Computed values

[PBEsol ΔSCF on r²SCAN+rVV10 geometries] pristine am-HfO2 surface, surface Hf atom (bonded to 5 O; 1.9 Å below the surface's top heavy atom; one of 3 alike) (remark: its lab check passed, but had no case like this; one small patch, and a learned potential made the glass; its calibration, in a metal, may not carry over; less sure for a transition metal in a compound): Hf 4f7/2 photoelectron peak position on a vacuum-referenced binding-energy scale calibrated with one experimental line = 21.62 eV